Calculated properties

| Formula | Space group | Case | Functional | Remark | Formation energy [eV] |
|---|---|---|---|---|---|
| tetragonal HfZr4Ag | P4/mmm | neutral vacant zirconium site (VZr) (next to 4 Ag and 8 Zr), 24-atom cell, chemical potentials of the pure elements | optB88-vdW | doubtful: it includes the strain energy of another functional's geometry | 2.03 |
| monoclinic InAl2Sb3 | Pm | neutral vacant indium site (VIn) (site 1 of 2), 24-atom cell, chemical potentials of the pure elements | DFT (LDA) | doubtful: it includes the strain energy of another functional's geometry | 2.59 |
| tetragonal CaInN | P4/nmm | neutral vacant nitrogen site (VN), 24-atom cell, chemical potentials of the pure elements | DFT-PBEsol | - | 0.39 |
| orthorhombic CrZr2TaC4 | Cmmm | neutral vacant carbon site (VC) (next to 1 Cr, 1 Ta and 4 Zr), 32-atom cell, chemical potentials of the pure elements | DFT-r2SCAN | - | 0.94 |
| cubic ScCoPdAl | F-43m | neutral cobalt antisite on the aluminum site (CoAl), 32-atom cell, chemical potentials of the pure elements | DFT-r2SCAN | - | 2.06 |
| triclinic Sc6C2PSe3 | P-1 | neutral vacant scandium site (VSc) (next to 2 C, 1 P and 3 Se), 36-atom cell, chemical potentials of the pure elements | DFT-r2SCAN | - | 4.64 |
| orthorhombic B5PAs2Sb2 | Imm2 | neutral vacant antimony site (VSb) (site 1 of 2), 50-atom cell, chemical potentials of the pure elements | r2SCAN+D3(BJ) | - | 4.65 |
| monoclinic Ti7CuAl6 | P2/m | neutral oxygen interstitial defect (O_i), 28-atom cell, chemical potentials of the pure elements | DFT-HSE06 | doubtful: it includes the strain energy of another functional's geometry | -3.47 |